Calculated properties

clean monoclinic HfO2(-111) surface, surface Hf atom (bonded to 6 O, and to N of the adsorbate; 1.3 Å below the adsorbate-free surface's top heavy atom; one of 2 alike) beside the adsorbed product of the step SiMe3(NMe2) → SiMe3* + NMe2*, θ = 0.76 nm⁻² by HSE06 ΔSCF on r2SCAN+rVV10 geometries (remark: its lab check passed, but had no case like this; its calibration, in a metal, may not carry over; the product may have lower forms; less sure for a transition metal in a compound) -> Hf 4f7/2 core-level binding energy (CLBE, from the surface's pre-adsorption vacuum level, aligned to one measured peak) 21.45 eV